First-principles data

rhombohedral Zr2AlC (R-3m, #166), neutral Zr antisite on the Al site, 28-atom cell; DFT (PBEsol); D(E) averaged from about 0.4 eV below to about 0.4 eV above EF: 0.526 states/eV per atom